{"compound": "Mg₂HfTiN₄", "space_group": "P2/m", "system": "V(Ti)[0], 32 atoms per supercell, pure elements as reference", "method": "DFT-PBEsol", "remark": "doubtful", "E_f [eV]": 10.6}
{"compound": "Hf2MnIn", "space_group": "P4/mmm", "system": "(110) surface, 8.9 Å film", "method": "DFT-r2SCAN", "electron work function [eV]": 4.5}
{"compound": "CdHg₂Zn₂Se₅(100) slab", "space_group": "I4̄m2", "system": "slab thickness = 6.3 Å", "method": "HISS", "electron affinity (EA) [eV]": 4.0}
{"compound": "Pb4CdSe2STe2", "space_group": "Cm", "method": "HSE12", "calculated electronic band gap [eV]": 1.2}
{"compound": "TiNiCo2Al10", "space_group": "I4/mmm", "method": "DFT-HSE06", "remark": "doubtful: it includes the strain energy of another functional's geometry", "formation energy referenced to the P4/mmm phases of TiCoAl₅ and NiCoAl₅ [meV atom⁻¹]": 27.11}
{"compound": "Tl₂HgGeBr₆", "space_group": "R3", "system": "Pb(Tl) (site 1 of 2), on 1 of 6 sublattice sites", "method": "DD-RSH-CAM", "remark": "doubtful", "net μ_spin per cell [μB]": 0.500, "largest local magnetic moment (spin contribution) [μB]": 0.189}
{"compound": "Bi₂Ge₃O₉", "space_group": "P6₃/m", "system": "In(Ge), on 1 of 6 sublattice sites", "method": "DFT (LDA)", "remark": "doubtful: it includes the strain energy of another functional's geometry", "substitutional energy [eV]": 2.6}
{"compound": "Mg₃CrN₄", "space_group": "C2/m", "method": "DFT-HSE06", "V/N [Å3/atom]": 12}